Compound	Space group	System	Method	Remark	Isotropic hyperfine interaction constant for the osmium-189 nucleus [MHz]
monoclinic ZrO₂	-	point defect Os_Zr, charge 0, spin 1, about C1 symmetry, nucleus: Os with 6 O at 1.92 to 2.15 Å, part of the defect and with the most spin	DFT-HSE06	transition-metal guests' couplings missed their lab check; much of the isotropic part may be the PAW potential's error; the PAW potential made test molecules' isotropic parts too large; the orbital term is left out, and may be large; the isotropic part lacks core polarization; in a test radical the isotropic part was over 25% off the all-electron value	-317
rutile (TiO₂)	-	point defect Os_Ti, charge -1, spin 1/2, about C2h symmetry, nucleus: Os with 6 O at 2.00 to 2.06 Å, part of the defect and with the most spin	DFT-HSE06	transition-metal guests' couplings missed their lab check; much of the isotropic part may be the PAW potential's error; the PAW potential made test molecules' isotropic parts too large; the orbital term is left out, and may be large; the isotropic part lacks core polarization; in a test radical the isotropic part was over 25% off the all-electron value	-330
wurtzite ZnO	P63mc	Os on Zn's site, charge +1, spin 3/2, about Cs symmetry, nucleus: Os with 5 O at 1.96 to 2.25 Å, part of the defect and with the most spin	DFT-HSE06	transition-metal guests' couplings missed their lab check; the ground state is unsure; much of the isotropic part may be the PAW potential's error; the PAW potential made test molecules' isotropic parts too large; the orbital term is left out, and may be large; the isotropic part lacks core polarization; in a test radical the isotropic part was over 25% off the all-electron value	21.6
AlN	-	point defect Os_Al, charge -1, spin 1, about C3v symmetry, nucleus: Os with 4 N at 2.11 to 2.17 Å, part of the defect and with the most spin	DFT-HSE06	transition-metal guests' couplings missed their lab check; much of the isotropic part may be the PAW potential's error; the PAW potential made test molecules' isotropic parts too large; the orbital term is left out, and may be large; the isotropic part lacks core polarization; in a test radical the isotropic part was over 25% off the all-electron value	-184